H-terminated Si(001)-(2×1) except at the reaction site, reaction SiH3CH3(g) → SiH3* + CH3* (dissociative adsorption) at the two atoms of one dimer (bare Ge and bare Ge), 2.36 nm² surface cell | transition-state theory on r2SCAN+rVV10 (remark: this method missed its lab check on barriers) | log rate (base 10, s⁻¹ per free site) with the gas at 1 Torr as the initial state, at 400 °C: -6.2 | log rate (base 10, s⁻¹ per free site) with the gas at 1 Torr as the initial state, at 600 °C: -4.3 | log rate (base 10, s⁻¹ per free site) with the gas at 1 Torr as the initial state, at 800 °C: -3.1 | log rate (base 10, s⁻¹ per free site) with the gas at 1 Torr as the initial state, at 1000 °C: -2.2 | log10 k_ads→TS (k in s⁻¹) at 400 °C: 1.2 | log10 k_ads→TS (k in s⁻¹) at 600 °C: 3.7
a-SiO2 (4.1 OH/nm²), etch step (*O)3Si(OH) + HCOOH(g) → (*O)2Si(OCHO)(OH) + *OH (HCOOH breaking the Si-O back bond), at the Si atom initially coordinated to four O atoms at 1.59, 1.62, 1.64 and 1.65 Å, breaking the 1.62 Å bond, 1.45 nm² supercell | transition-state theory on HSE06-D3(BJ)//r2SCAN+rVV10 (remark: r2SCAN+rVV10 missed its lab check on barriers; one patch of a glass that a learned potential made; one site of one small amorphous model; the saddle may be that of another motion; the surface is metastable, as it has a lower form) | log10 of the rate of passage through the TS in s⁻¹ per free site from the gas-phase reactant at 1 Torr and 250 °C: -5.2 | log10 of the rate of passage through the TS in s⁻¹ per free site from the gas-phase reactant at 1 Torr and 600 °C: -2.5 | log10 of the elementary-step rate constant in s⁻¹ from the adsorbed state at T = 25 °C: -12.6 | log10 of the elementary-step rate constant in s⁻¹ from the adsorbed state at T = 250 °C: -1.9 | log10 of the elementary-step rate constant in s⁻¹ from the adsorbed state at T = 600 °C: 3.8
H-terminated Si(001)-(2×1) stepped surface whose SB step edges are not rebonded, reaction BCl3(g) + H* → BCl2* + HCl(g) (exchange with a surface group; the two bonds swap partners) at a surface Si atom at a step's edge, 4.73 nm² surface cell | transition-state theory on RPBE//r2SCAN+rVV10 (remark: not checked against measurements) | log rate (base 10, s⁻¹ per free site) with the gas at 1 Torr as the initial state, at 400 °C: -18.1 | log rate (base 10, s⁻¹ per free site) with the gas at 1 Torr as the initial state, at 600 °C: -13.4 | log rate (base 10, s⁻¹ per free site) with the gas at 1 Torr as the initial state, at 800 °C: -10.5 | log rate (base 10, s⁻¹ per free site) with the gas at 1 Torr as the initial state, at 1000 °C: -8.4
Ge(100)-2×1 with the dangling bond of every dimer atom saturated by one H, etch step (*Ge)2(*GeH)GeF + H2O(g) → (*Ge)2GeF(OH) + *GeH2 (H2O breaking the Ge-Ge dimer bond), 1.28 nm² surface cell | transition-state theory on HSE06-D3(BJ)//r2SCAN+rVV10 (remark: r2SCAN+rVV10 missed its lab check on barriers) | log10 of the rate of passage through the TS in s⁻¹ per free site from the gas-phase reactant at 1 Torr and 25 °C: -11.5 | log10 of the rate of passage through the TS in s⁻¹ per free site from the gas-phase reactant at 1 Torr and 250 °C: -5.5 | log10 of the rate of passage through the TS in s⁻¹ per free site from the gas-phase reactant at 1 Torr and 600 °C: -2.2 | log10 of the elementary-step rate constant in s⁻¹ from the adsorbed state at T = 25 °C: -6.7 | log10 of the elementary-step rate constant in s⁻¹ from the adsorbed state at T = 250 °C: 1.1 | log10 of the elementary-step rate constant in s⁻¹ from the adsorbed state at T = 600 °C: 5.2